First-principles data

| crystal | symmetry | system | functional | remark | result |
|---|---|---|---|---|---|
| InGaAlN3 | P3m1 | - | r²SCAN | - | volume 12.4 Å³ per atom |
| Ba2SrIn2As4 | C2/m | +2.4% biaxial strain in the (001) plane, other dimensions held | PET-OMat-S (machine-learned potential) | - | energy relative to the unstrained cell 8.772 meV/atom; mean in-plane stress, positive in tension 1.768 GPa |
| Cs3NaTe4 | Immm | -0.8% uniaxial strain along [001] | PET-OMAD-S (machine-learned potential) | - | energy relative to the unstrained cell 0.216 meV/atom; uniaxial stress, positive in tension -0.189 GPa |
| PdGa2F5 | P4/mmm | - | r²SCAN | - | density of states within about 0.2 eV of the Fermi level 0.066 states/eV per atom |
| InGa4Sb5 | Imm2 | - | PET-OMat-S (machine-learned potential) | - | volume 31.2 Å³ per atom |
| MgHg5Te6 | R32 | - | r²SCAN | - | density 6.931 g/cm³; mean distance to the nearest neighbour 2.791 Å; lattice constant a 8.309 Å; lattice constant c 21.55 Å; mean distance from the Te site to its first shell of neighbours 2.856 Å |
| Pb2CdSnS4 | R3m | on the lattice of Pb2CdSnSe4 | PBEsol | - | calculated smallest direct gap 0.905 eV |
| SrPtTeO6 | P312 | - | LDA | - | hole mass (harmonic mean over directions) 2.549 m_e |
| Mo4Se5Te3 | P3m1 | - | rev-vdW-DF2 | - | volume 22.2 Å³ per atom |
| Ti4IrAu | P4/mmm | - | LAK | doubtful: the average over energy may be far from the value at the Fermi level itself, and can even change the other way | density of states within about 0.2 eV of the Fermi level 0.410 states/eV per atom |
| CdCuTiSe4 | I-4 | - | MACE-MPA-0 (machine-learned potential) | doubtful: it relaxed to a cell whose proportions differ from the given one's by over 8% | energy of formation -0.54 eV per atom |
| Sn5Se2I6 | C2/m | - | rev-vdW-DF2 | - | energy of formation -0.71 eV per atom |